Relaxed structures from a DFT study of interstitial F near the interface of amorphous HfO2 on amorphous InGaZn4O7

They can include metastable forms and reference structures, such as a clean host or a free molecule. Learned potentials proposed many of the starting structures, and made any amorphous part.

A periodic cell (FGa11Hf40In11O157Zn44, net moment 1 μB), relaxed in r2SCAN:
264
Lattice="11 0 0 0 11 0 0 0 26.5684" pbc="T T T"
O 4.376 8.592 0.119
O 2.895 6.474 0.636
O 10.853 7.155 0.564
In 1.508 2.547 0.817
Zn 7.34 7.056 1.139
O 6.672 8.928 1.05
O 9.791 9.532 1.076
Zn 0.209 10.814 1.134
Zn 5.989 1.744 1.271
O 1.22 4.493 1.433
O 6.158 5.499 1.356
Zn 2.852 8.354 1.431
In 7.99 10.496 1.548
O 5.175 10.908 1.544
O 1.886 9.959 1.573
Zn 4.402 6.046 1.923
O 10.927 1.613 2.038
Zn 3.347 0.063 2.154
Zn 10.193 7.923 2.245
O 7.878 1.368 2.416
O 2.68 1.869 2.434
O 5.518 3.072 2.562
O 8.925 4.095 2.701
Zn 6.955 4.304 2.699
Zn 5.473 9.176 2.668
Ga 9.354 2.335 2.813
O 8.424 7.232 2.789
O 4.215 7.772 2.883
Zn 1.493 5.147 3.182
O 3.497 5.37 3.57
O 7.065 9.94 3.608
Zn 1.047 1.833 3.715
In 3.806 3.2 3.692
O 0.146 6.488 3.667
O 10.281 9.141 3.991
O 4.088 10.52 3.998
In 9.061 5.694 4.13
Zn 5.876 0.301 4.381
O 1.774 3.517 4.415
O 10.034 1.857 4.549
Zn 8.236 8.699 4.497
O 7.092 4.863 4.61
Ga 3.629 6.987 4.627
O 2.225 8.335 4.592
Zn 10.178 10.924 4.744
Ga 0.446 7.925 4.8
O 5.05 2.064 5.04
O 1.355 0.293 5.077
Ga 2.803 10.008 5.157
Zn 6.41 3.348 5.505
O 8.301 7.174 5.678
O 5.088 7.377 5.689
Zn 1.089 4.675 5.888
O 10.083 4.947 5.863
Zn 9.612 3.053 6.124
Zn 6.55 6.133 6.097
O 8.925 10.369 6.126
O 2.446 6.078 6.217
O 6.048 10.85 6.38
Ga 1.231 1.345 6.629
O 0.141 7.898 6.607
O 7.811 2.412 6.735
Zn 5.403 8.98 6.733
Zn 4.711 1.289 6.777
O 0.522 2.997 6.916
O 5.386 4.501 6.881
O 3.343 9.491 6.884
Ga 7.728 0.493 6.952
In 9.495 6.56 7.338
O 2.891 1.129 7.407
Zn 10.251 9.55 7.386
Zn 3.74 5.286 7.483
Zn 2.033 7.665 7.551
O 0.127 0.309 7.687
O 7.658 5.519 7.977
O 6.376 8.341 8.34
In 6.611 3.654 8.434
O 5.267 2.016 8.505
Ga 2.699 10.462 8.467
Zn 0.679 3.878 8.716
O 10.719 5.557 8.733
O 7.73 0.272 8.762
O 3.513 6.901 8.825
O 9.432 8.38 8.756
O 1.476 9.105 8.823
O 2.642 4.149 8.874
Zn 3.348 2.358 9.209
Ga 0.262 0.923 9.433
Zn 4.665 8.358 9.446
Zn 5.768 0.55 9.645
In 6.767 6.462 9.611
O 4.223 10.251 9.595
O 2.066 0.78 9.829
O 10.694 2.596 9.796
In 7.737 9.343 9.802
O 5.37 4.897 10.024
In 10.983 8.944 10.326
Zn 8.291 1.354 10.439
O 7.391 3.121 10.414
In 3.311 5.518 10.444
O 10.13 10.879 10.383
Ga 10.31 5.912 10.465
O 8.459 6.121 10.879
O 6.075 7.997 10.852
O 4.109 2.093 11.035
O 0.576 7.101 11.062
O 6.93 10.98 11.104
Zn 5.598 3.362 11.375
O 8.967 8.859 11.499
In 3.341 10.979 11.532
Zn 8.436 4.272 11.645
O 10.437 4.545 11.717
Zn 10.778 2.62 11.76
O 1.597 9.781 11.91
O 2.306 4.592 12.059
O 3.731 6.895 12.075
Zn 2.085 7.946 12.189
Zn 9.425 10.623 12.25
O 9.096 1.596 12.302
Zn 2.759 2.665 12.373
Zn 8.329 7.384 12.558
Ga 5.185 7.942 12.576
O 4.728 9.73 12.573
O 1.041 1.801 12.927
Zn 6.385 10.78 12.952
Zn 0.567 5.442 13.074
O 5.157 4.014 13.171
O 6.569 7.021 13.412
O 3.73 0.919 13.458
O 8.184 4.098 13.558
Zn 3.486 5.107 13.612
Zn 1.054 10.84 13.68
O 6.545 1.614 13.783
O 1.402 7.1 13.78
Ga 8.278 2.268 13.881
O 9.563 6.641 13.891
O 10.217 9.951 13.873
Zn 6.491 5.085 13.989
O 7.187 9.586 14.275
O 2.957 3.19 14.363
Zn 10.755 8.104 14.353
O 10.926 4.243 14.605
Zn 4.08 10.243 14.598
Hf 4.808 2.231 14.678
O 4.529 8.195 14.712
Hf 1.133 2.668 14.948
O 2.189 9.688 14.866
O 9.324 1.515 15.193
Hf 9.281 5.221 15.345
O 3.125 5.734 15.43
Hf 2.587 7.686 15.435
Hf 8.761 10.328 15.376
Hf 6.527 7.847 15.523
O 0.995 0.827 15.553
O 7.28 5.896 15.611
O 4.761 0.681 16.02
O 5.106 3.746 16.059
O 8.475 8.348 16.125
O 8.15 3.731 16.212
O 0.654 7.905 16.169
O 7.528 0.453 16.541
O 10.273 9.98 16.61
O 1.819 3.306 16.751
Hf 1.327 10.27 16.854
O 5.405 6.582 17.007
O 5.883 9.111 16.998
Hf 3.398 4.596 17.122
O 9.81 6.011 17.117
O 2.916 8.781 17.183
Hf 8.707 2.066 17.261
Hf 6.615 4.739 17.399
Hf 10.104 8.028 17.48
Hf 5.846 0.082 17.658
O 1.956 0.714 18.034
O 10.217 3.486 17.967
Hf 4.488 7.93 18.174
O 10.168 1.016 18.279
O 2.958 6.227 18.27
O 7.283 2.943 18.405
Hf 0.913 2.317 18.473
O 4.918 4.311 18.515
O 0.357 9.384 18.637
O 7.706 5.873 18.775
O 8.751 8.687 18.933
O 7.533 0.394 19.01
O 4.759 9.871 18.963
O 2.414 3.768 19.092
O 5.051 1.491 19.169
Hf 9.628 5.098 19.162
O 0.239 6.838 19.296
Hf 9.363 10.646 19.585
O 5.602 7.389 19.829
Hf 1.838 5.639 20.01
Hf 4.195 3.201 20.065
Hf 7.658 7.614 20.249
Hf 7.271 2.042 20.399
O 8.728 3.674 20.438
O 0.155 4.451 20.396
Hf 1.062 8.752 20.37
O 0.726 1.885 20.451
Hf 4.348 10.973 20.535
O 2.724 7.531 20.613
O 2.395 10.291 20.553
O 9.062 1.197 20.879
O 9.028 6.387 20.964
O 5.891 3.471 21.092
O 10.877 10.331 21.051
O 3.36 1.655 21.224
O 3.438 4.909 21.222
O 8.331 9.522 21.289
O 6.17 0.493 21.388
Hf 10.226 2.835 21.497
Hf 4.642 7.385 21.667
Hf 1.6 0.683 21.861
O 4.69 9.436 21.865
O 6.699 7.944 22.124
O 10.941 8.031 22.084
O 1.229 5.91 22.325
Hf 6.583 9.992 22.643
O 7.611 2.458 22.715
O 5.642 5.896 22.67
Hf 9.966 6.122 22.739
O 1.483 3.143 22.828
Hf 9.866 9.864 22.81
O 10.815 1.102 22.944
Hf 6.381 4.053 23.017
O 1.675 9.715 23.018
O 10.157 4.066 23.117
Hf 2.704 4.593 23.109
O 3.497 7.309 23.35
O 8.087 5.418 23.507
Hf 1.485 7.692 23.482
O 8.236 10.835 23.536
O 4.461 3.459 23.599
O 8.882 7.999 23.658
O 2.35 0.988 23.811
Hf 6.997 7.054 24.115
O 5.689 0.557 24.252
O 5.914 8.83 24.447
Hf 0.435 2.409 24.508
Hf 7.671 1.481 24.585
O 10.918 6.749 24.575
O 10.764 9.623 24.694
Hf 4.009 1.863 24.849
O 2.362 5.691 24.82
Zn 9.035 4.095 24.887
O 7.059 3.507 25.015
Hf 1.809 10.404 24.998
O 9.467 2.073 25.082
O 5.521 6.064 25.281
O 2.112 8.409 25.313
Hf 3.85 7.146 25.44
O 2.298 2.945 25.486
O 10.895 4.118 25.69
Hf 9.692 8.196 25.715
F 8.168 9.55 25.736
O 3.65 10.994 25.79
O 8.105 6.905 25.926
Hf 5.543 10.141 26.029
O 0.794 0.869 26.062
Zn 5.819 4.377 26.299
O 4.884 2.667 26.431
Hf 0.977 5.685 26.365
O 7.04 0.66 26.48

A periodic cell (FGa11Hf40In11O157Zn44, charge -1), relaxed in r2SCAN:
264
Lattice="11 0 0 0 11 0 0 0 26.5684" pbc="T T T"
O 4.387 8.563 0.13
O 2.908 6.458 0.635
O 10.879 7.141 0.562
In 1.504 2.534 0.831
O 6.731 8.935 0.995
Zn 7.358 7.079 1.104
O 9.812 9.513 1.054
Zn 0.216 10.804 1.131
Zn 5.936 1.728 1.309
O 6.165 5.529 1.338
O 1.219 4.486 1.444
Zn 2.857 8.352 1.428
In 8.004 10.491 1.52
O 5.131 10.922 1.539
O 1.885 9.951 1.569
Zn 4.415 6.048 1.934
O 10.921 1.603 2.039
Zn 3.338 0.053 2.202
Zn 10.203 7.917 2.235
O 7.881 1.348 2.413
O 2.66 1.874 2.457
O 5.499 3.113 2.575
Zn 5.525 9.14 2.572
O 8.924 4.09 2.697
Zn 6.95 4.323 2.685
Ga 9.342 2.328 2.804
O 8.44 7.221 2.792
O 4.215 7.792 2.887
Zn 1.498 5.149 3.189
O 3.487 5.392 3.585
O 7.048 9.927 3.612
Zn 1.036 1.838 3.728
In 3.803 3.202 3.699
O 0.149 6.486 3.679
O 10.268 9.142 3.99
In 9.066 5.682 4.125
O 4.025 10.59 4.056
Zn 5.843 0.263 4.368
O 1.771 3.52 4.436
Zn 8.211 8.647 4.426
O 10.021 1.866 4.546
O 7.101 4.872 4.616
Ga 3.632 7.02 4.606
O 2.211 8.34 4.611
Zn 10.145 10.926 4.731
Ga 0.43 7.929 4.806
O 5.054 2.066 5.048
O 1.306 0.289 5.099
Ga 2.765 10.018 5.188
Zn 6.399 3.356 5.482
O 8.296 7.178 5.682
O 5.069 7.376 5.709
Zn 1.08 4.674 5.899
O 10.076 4.947 5.873
Zn 9.596 3.053 6.118
Zn 6.547 6.138 6.087
O 8.928 10.41 6.149
O 2.417 6.08 6.251
O 6.033 10.847 6.395
Ga 1.21 1.34 6.645
O 0.125 7.912 6.616
O 7.797 2.424 6.749
Zn 5.396 8.984 6.732
Zn 4.693 1.29 6.769
O 0.498 2.988 6.931
O 5.383 4.509 6.884
O 3.317 9.48 6.908
Ga 7.707 0.505 6.957
In 9.488 6.562 7.336
O 2.878 1.127 7.417
Zn 10.219 9.555 7.383
Zn 3.736 5.293 7.476
Zn 2.026 7.664 7.554
O 0.152 0.28 7.725
O 7.659 5.518 7.99
O 6.367 8.343 8.348
In 6.61 3.65 8.421
O 5.258 2.017 8.504
Ga 2.681 10.457 8.481
Zn 0.67 3.88 8.72
O 10.71 5.561 8.741
O 7.719 0.274 8.771
O 3.518 6.894 8.837
O 9.42 8.383 8.767
O 2.633 4.144 8.88
O 1.492 9.077 8.867
Zn 3.345 2.355 9.207
Zn 4.653 8.36 9.449
Ga 0.26 0.922 9.457
Zn 5.76 0.549 9.64
In 6.754 6.46 9.61
O 4.217 10.253 9.603
O 2.064 0.778 9.849
O 10.687 2.595 9.806
In 7.722 9.342 9.809
O 5.365 4.893 10.032
In 10.968 8.938 10.329
Zn 8.28 1.351 10.446
O 7.385 3.118 10.413
In 3.31 5.511 10.444
O 10.124 10.877 10.401
Ga 10.293 5.911 10.47
O 8.444 6.12 10.887
O 6.063 7.992 10.86
O 4.104 2.095 11.039
O 0.547 7.1 11.091
O 6.916 10.981 11.11
Zn 5.593 3.36 11.372
O 8.95 8.859 11.507
In 3.338 10.976 11.537
Zn 8.421 4.269 11.648
O 10.421 4.543 11.722
Zn 10.764 2.621 11.769
O 1.595 9.779 11.923
O 2.293 4.592 12.056
O 3.723 6.886 12.087
Zn 2.077 7.943 12.195
O 9.084 1.594 12.311
Zn 9.413 10.621 12.259
Zn 2.749 2.665 12.369
Zn 8.321 7.381 12.565
Ga 5.178 7.936 12.584
O 4.723 9.725 12.581
O 1.034 1.799 12.925
Zn 6.378 10.778 12.957
Zn 0.555 5.448 13.074
O 5.15 4.012 13.17
O 6.562 7.016 13.419
O 3.724 0.913 13.46
O 8.174 4.095 13.562
Zn 3.478 5.11 13.606
Zn 1.053 10.831 13.68
O 6.539 1.614 13.788
O 1.4 7.098 13.79
Ga 8.273 2.267 13.895
O 9.561 6.636 13.894
O 10.214 9.945 13.875
Zn 6.481 5.078 13.999
O 7.185 9.583 14.274
O 2.948 3.187 14.356
Zn 10.752 8.099 14.362
O 10.919 4.238 14.602
Zn 4.077 10.239 14.605
Hf 4.8 2.23 14.678
O 4.525 8.191 14.717
Hf 1.126 2.663 14.946
O 2.188 9.68 14.872
O 9.328 1.512 15.197
Hf 9.276 5.214 15.35
O 3.124 5.729 15.425
Hf 2.586 7.681 15.45
Hf 8.759 10.324 15.377
O 0.997 0.82 15.544
Hf 6.523 7.843 15.53
O 7.278 5.891 15.615
O 4.756 0.68 16.02
O 5.1 3.742 16.054
O 8.474 8.344 16.121
O 8.146 3.72 16.211
O 0.655 7.902 16.176
O 7.522 0.455 16.531
O 10.272 9.975 16.606
O 1.814 3.304 16.744
Hf 1.325 10.271 16.857
O 5.404 6.587 17.008
O 5.88 9.113 16.995
Hf 3.396 4.592 17.12
O 9.812 6.01 17.113
O 2.914 8.788 17.192
Hf 8.701 2.059 17.277
Hf 6.619 4.739 17.409
Hf 10.104 8.025 17.486
Hf 5.847 0.085 17.659
O 1.956 0.722 18.025
O 10.213 3.485 17.967
Hf 4.486 7.928 18.184
O 10.177 1.015 18.271
O 2.959 6.23 18.253
O 7.283 2.952 18.413
Hf 0.911 2.322 18.474
O 4.917 4.314 18.51
O 0.345 9.395 18.643
O 7.708 5.866 18.764
O 8.741 8.695 18.916
O 7.549 0.415 18.995
O 4.769 9.87 18.963
O 2.417 3.774 19.082
O 5.043 1.49 19.154
Hf 9.625 5.1 19.166
O 0.247 6.847 19.283
Hf 9.373 10.644 19.586
O 5.619 7.399 19.827
Hf 1.842 5.643 20.01
Hf 4.2 3.204 20.065
Hf 7.665 7.646 20.268
O 0.738 1.894 20.45
Hf 7.28 2.047 20.417
O 8.737 3.68 20.441
O 0.162 4.457 20.392
Hf 1.079 8.759 20.366
O 2.398 10.304 20.526
Hf 4.349 10.978 20.529
O 2.75 7.543 20.579
O 9.076 1.201 20.87
O 9.037 6.403 20.947
O 5.892 3.474 21.085
O 10.889 10.336 21.057
O 3.366 1.659 21.224
O 3.45 4.914 21.201
O 8.343 9.52 21.264
O 6.171 0.496 21.377
Hf 10.236 2.838 21.503
Hf 4.654 7.394 21.666
Hf 1.607 0.681 21.863
O 4.678 9.45 21.87
O 6.697 7.978 22.134
O 10.965 8.038 22.066
O 1.253 5.926 22.302
O 5.662 5.899 22.631
O 7.615 2.464 22.696
Hf 9.976 6.132 22.73
Hf 6.546 10.027 22.687
O 1.504 3.168 22.839
Hf 9.85 9.851 22.798
O 10.828 1.124 22.929
Hf 6.398 4.058 23.018
O 1.747 9.715 22.999
O 10.169 4.081 23.108
Hf 2.731 4.612 23.101
O 3.505 7.284 23.338
O 8.095 5.421 23.477
Hf 1.496 7.705 23.479
O 8.242 10.858 23.501
O 4.472 3.462 23.597
O 8.909 7.988 23.617
O 2.338 1.004 23.812
Hf 7.016 7.06 24.111
O 5.703 0.544 24.222
Hf 0.462 2.4 24.511
O 5.92 8.824 24.463
Hf 7.68 1.478 24.612
O 10.939 6.736 24.561
O 10.812 9.582 24.64
O 2.381 5.675 24.823
Hf 4.023 1.861 24.856
Zn 9.056 4.098 24.876
O 7.088 3.511 25.008
Hf 1.835 10.4 24.993
O 9.487 2.067 25.065
O 5.539 6.048 25.246
O 2.138 8.4 25.306
Hf 3.868 7.134 25.442
O 2.314 2.926 25.514
O 10.913 4.107 25.688
Hf 9.72 8.18 25.703
F 8.256 9.556 25.651
O 3.664 10.983 25.765
O 8.155 6.881 25.884
O 0.798 0.851 26.054
Hf 5.558 10.123 26.084
Zn 5.846 4.377 26.307
O 4.916 2.664 26.41
Hf 0.999 5.67 26.369
O 7.066 0.642 26.452

A periodic cell (FGa11Hf40In11O157Zn44, charge +2, net moment 1 μB), relaxed in r2SCAN:
264
Lattice="11 0 0 0 11 0 0 0 26.5684" pbc="T T T"
O 4.168 8.885 0.212
F 5.41 7.102 0.508
O 10.93 7.135 0.558
O 2.895 6.578 0.685
In 1.443 2.533 0.837
O 6.733 9.103 0.915
O 9.687 9.508 0.862
Zn 0.163 10.771 1.035
Zn 7.37 7.236 1.096
Zn 5.963 1.804 1.359
O 5.979 5.039 1.385
O 5.155 0.046 1.527
O 1.323 4.501 1.468
Zn 2.733 8.329 1.637
O 1.822 9.97 1.631
In 8.009 10.569 1.614
O 10.87 1.568 2.027
Zn 4.365 6.004 1.984
Zn 3.318 0.098 2.146
Zn 10.121 7.939 2.183
O 7.815 1.5 2.338
O 2.641 1.909 2.472
Zn 5.502 9.198 2.55
O 5.464 3.17 2.651
O 8.981 4.139 2.732
O 8.365 7.227 2.736
Ga 9.348 2.367 2.807
Zn 7.043 4.253 2.77
O 4.245 7.8 2.927
Zn 1.419 5.177 3.224
O 3.43 5.412 3.636
O 0.087 6.538 3.643
O 7.05 9.995 3.588
Zn 1.007 1.833 3.707
In 3.699 3.25 3.766
O 10.22 9.181 3.914
O 4.01 10.582 3.994
In 9.031 5.767 4.148
Zn 5.789 0.28 4.379
O 9.978 1.878 4.544
O 1.679 3.541 4.45
O 7.095 4.888 4.645
Ga 3.613 7.041 4.647
O 2.181 8.362 4.558
Zn 8.197 8.815 4.594
Zn 10.165 10.949 4.73
Ga 0.391 7.979 4.762
O 5.017 2.102 5.016
O 1.282 0.31 5.08
Ga 2.745 10.04 5.143
Zn 6.37 3.381 5.525
O 8.261 7.232 5.677
O 5.041 7.39 5.757
Zn 1.035 4.722 5.929
O 10.038 4.998 5.881
Zn 9.565 3.099 6.111
Zn 6.521 6.162 6.123
O 8.872 10.381 6.088
O 2.386 6.12 6.257
O 6.004 10.879 6.381
Ga 1.178 1.389 6.617
O 0.085 7.952 6.569
O 7.771 2.442 6.733
Zn 4.674 1.334 6.765
Zn 5.356 9.011 6.761
Ga 7.693 0.528 6.928
O 0.462 3.031 6.935
O 5.334 4.514 6.891
O 3.297 9.519 6.865
In 9.45 6.6 7.344
O 2.848 1.166 7.377
Zn 10.213 9.584 7.367
Zn 3.703 5.33 7.49
Zn 1.982 7.692 7.539
O 0.074 0.339 7.667
O 7.593 5.579 7.994
In 6.567 3.698 8.445
O 6.34 8.382 8.381
Ga 2.656 10.494 8.427
O 5.218 2.049 8.511
O 7.708 0.301 8.739
Zn 0.63 3.91 8.728
O 10.677 5.596 8.738
O 9.401 8.415 8.743
O 3.48 6.939 8.842
O 1.445 9.133 8.808
O 2.596 4.182 8.902
Zn 3.311 2.392 9.194
Ga 0.209 0.952 9.408
Zn 4.618 8.394 9.468
Zn 5.755 0.557 9.593
O 4.18 10.29 9.573
In 6.713 6.511 9.652
O 2.019 0.817 9.796
O 10.636 2.617 9.798
In 7.721 9.379 9.797
O 5.331 4.929 10.053
In 10.95 8.957 10.297
Zn 8.267 1.384 10.418
O 7.348 3.142 10.418
In 3.276 5.566 10.446
O 10.102 10.89 10.368
Ga 10.276 5.939 10.472
O 8.422 6.148 10.89
O 5.998 8.064 10.905
O 6.897 0.009 11.075
O 4.042 2.108 11.065
O 0.545 7.13 11.066
Zn 5.56 3.376 11.376
In 3.275 0.009 11.459
O 8.938 8.883 11.495
Zn 8.409 4.29 11.632
O 10.414 4.563 11.715
Zn 10.742 2.633 11.757
O 1.579 9.805 11.908
O 2.281 4.645 12.083
O 3.706 6.926 12.116
Zn 2.041 7.963 12.191
Zn 9.436 10.639 12.238
O 9.075 1.6 12.287
Zn 2.673 2.739 12.301
Zn 8.31 7.412 12.561
Ga 5.139 8.003 12.641
O 4.681 9.863 12.633
O 1.022 1.815 12.92
Zn 6.435 10.794 12.926
Zn 0.523 5.46 13.087
O 5.143 4.035 13.183
O 6.556 7.047 13.42
O 3.64 0.895 13.497
O 8.183 4.108 13.553
Zn 3.505 5.162 13.579
Zn 1.055 10.825 13.681
O 6.539 1.631 13.763
O 1.383 7.109 13.788
Ga 8.283 2.281 13.864
O 9.564 6.644 13.873
O 10.214 9.958 13.866
Zn 6.505 5.113 13.953
O 2.981 3.052 14.303
Zn 10.738 8.114 14.346
O 7.17 9.592 14.265
O 10.932 4.236 14.624
Hf 4.861 2.277 14.716
O 4.522 8.192 14.672
Zn 4.102 10.216 14.685
O 2.199 9.682 14.873
Hf 1.119 2.642 14.96
O 9.345 1.528 15.166
Hf 9.29 5.239 15.344
O 3.1 5.696 15.41
Hf 2.568 7.669 15.434
Hf 8.754 10.324 15.358
Hf 6.532 7.829 15.527
O 0.977 0.808 15.555
O 7.276 5.88 15.611
O 4.778 0.663 15.975
O 5.1 3.745 16.051
O 8.476 8.335 16.092
O 8.198 3.74 16.216
O 0.654 7.922 16.166
O 7.54 0.473 16.514
O 10.249 9.98 16.614
O 1.864 3.275 16.746
Hf 1.314 10.25 16.86
O 5.38 6.567 16.992
O 5.868 9.107 16.974
O 9.823 6.014 17.12
Hf 8.744 2.057 17.219
Hf 3.383 4.624 17.151
O 2.916 8.768 17.173
Hf 6.621 4.711 17.387
Hf 10.091 8.018 17.467
Hf 5.863 0.069 17.66
O 1.951 0.686 18.047
O 10.269 3.51 18.046
Hf 4.487 7.925 18.177
O 10.171 1.021 18.282
O 7.252 2.845 18.323
O 2.971 6.236 18.295
Hf 0.918 2.293 18.496
O 4.9 4.266 18.504
O 0.321 9.379 18.642
O 7.696 5.782 18.735
O 8.736 8.634 18.906
O 4.739 9.877 18.944
O 7.51 0.266 18.984
O 5.096 1.477 19.189
O 2.332 3.801 19.164
Hf 9.577 5.095 19.185
O 0.291 6.832 19.324
Hf 9.375 10.579 19.551
O 5.666 7.459 19.815
Hf 4.201 3.216 20.093
Hf 1.85 5.652 20.087
Hf 7.222 1.968 20.302
Hf 7.677 7.693 20.334
O 8.664 3.614 20.363
Hf 1.07 8.74 20.365
O 0.645 1.989 20.499
O 2.392 10.288 20.513
Hf 4.345 10.955 20.531
O 2.764 7.55 20.606
O 10.966 4.658 20.735
O 8.995 1.092 20.835
O 8.988 6.38 20.952
O 10.891 10.322 21.048
O 5.905 3.362 21.11
O 3.326 1.647 21.168
O 3.579 4.981 21.172
O 8.398 9.476 21.268
O 6.169 0.483 21.411
Hf 10.021 2.718 21.559
Hf 4.695 7.373 21.634
Hf 1.575 0.676 21.804
O 4.663 9.448 21.903
O 10.97 7.963 22.072
O 6.686 8.049 22.214
O 1.424 5.932 22.324
O 5.861 5.861 22.412
Hf 10.245 5.877 22.47
O 7.875 2.515 22.651
Hf 9.864 9.818 22.817
Hf 6.5 10.079 22.769
O 10.856 1.153 22.927
O 1.805 3.31 23.008
Hf 6.567 4.068 22.963
O 1.67 9.7 22.973
O 10.332 3.919 23.194
Hf 3.032 4.736 23.16
O 3.607 7.182 23.338
O 8.308 5.46 23.479
Hf 1.578 7.696 23.458
O 4.658 3.457 23.605
O 8.267 10.822 23.574
O 2.347 0.991 23.758
O 8.846 8.211 23.775
Hf 7.097 7.042 24.049
O 5.742 0.525 24.222
Hf 0.583 2.479 24.46
O 0.009 6.714 24.508
Hf 7.827 1.512 24.623
O 5.898 8.774 24.634
O 10.812 9.618 24.72
Hf 4.021 1.89 24.805
Zn 9.178 4.135 24.907
O 2.548 5.692 24.927
O 7.219 3.523 24.956
O 5.556 5.877 24.963
Hf 1.833 10.421 24.956
O 9.595 2.082 25.098
O 2.282 8.426 25.241
Hf 4.006 7.166 25.496
O 2.419 2.887 25.596
Hf 9.835 8.081 25.636
O 3.661 0.006 25.73
O 0.028 4.098 25.745
O 8.13 7.011 25.913
O 0.842 0.857 26.054
Zn 5.852 4.31 26.136
Hf 5.6 10.289 26.063
O 7.295 0.493 26.34
O 5.09 2.513 26.343
Hf 1.105 5.681 26.405
